Computed values

WMoVSe6, neutral Mo-on-Se antisite (next to 2 Mo and 1 W) in a sheet, 27-atom cell; PBEsol (remark: doubtful); ionization energy 4.76 eV